* tetragonal InAgAu2(100) surface [I-4m2, No. 119], 6.1 Å film: HSEsol+SOC (remark: doubtful: it includes the strain energy of another functional's geometry) surface energy γ 1.14 J/m^2
* monoclinic InAu4Pd(100) surface [C2/m, No. 12], 13.0 Å film: DFT (PBEsol) surface energy γ 1.19 J/m^2
* trigonal NbTa2(10-10) surface [P-3m1, No. 164], 12.0 Å film: DFT (PBEsol) surface energy γ 2.97 J/m^2
* Hf2CSe MAX phase(11-20) surface, 8.5 Å film: DFT (PBEsol) surface energy γ 2.38 J/m^2
* tetragonal Co4HfGe6(100) surface [I-42m, No. 121], 9.2 Å film: PET-OMat-S (machine-learned potential) surface energy γ 1.58 J/m^2
* orthorhombic PdMgF4(010) surface [Cmmm, No. 65], 6.7 Å film: hybrid DFT (HSE06) (remark: doubtful: it includes the strain energy of another functional's geometry) surface energy γ 0.44 J/m^2
* tetragonal PtCr(101) surface [P4/mmm, No. 123], 13.0 Å film: MACE-MPA-0 (machine-learned potential) (remark: not the ground state) surface energy γ 1.71 J/m^2
* Sn2SSe2Te [Imm2], (110) surface, 10.9 Å film: DFT (r2SCAN) (remark: doubtful: it includes the strain energy of another functional's geometry) surface energy γ 0.28 J/m^2
* hexagonal V4N2PAs(11-20) surface [P-6m2, No. 187], 4.5 Å film: vdW-DF3-opt1 (remark: doubtful: it includes the strain energy of another functional's geometry) surface energy γ 1.96 J/m^2
* tetragonal HgSb2(110) surface [I41/amd, No. 141], 4.1 Å film: DFT (LDA) (remark: doubtful: it includes the strain energy of another functional's geometry) surface energy γ 0.35 J/m^2
* tetragonal TaHfC2(100) surface [P4/nmm, No. 129], 9.6 Å film: DFT (LDA) (remark: doubtful: it includes the strain energy of another functional's geometry) surface energy γ 3.96 J/m^2
* MnFePtNi3 [P4mm], (110) surface, 7.4 Å film: hybrid DFT (HSE06) (remark: doubtful: it includes the strain energy of another functional's geometry) surface energy γ 1.65 J/m^2
* orthorhombic Ga3NPAs(100) surface [Imm2, No. 44], 7.4 Å film: DFT (LDA) (remark: doubtful: it includes the strain energy of another functional's geometry) surface energy γ 0.84 J/m^2
* hexagonal CoZrC(10-10) surface [P-62m, No. 189], 5.1 Å film: SevenNet-0 (machine-learned potential) surface energy γ 1.85 J/m^2
* monoclinic Sc3SiSe(100) surface [P21/m, No. 11], 14.9 Å film: optB86b-vdW (remark: doubtful: it includes the strain energy of another functional's geometry) surface energy γ 1.00 J/m^2
* Ti3TaIn2C2 [P3m1], (11-20) surface, 4.7 Å film: DFT (r2SCAN) surface energy γ 2.31 J/m^2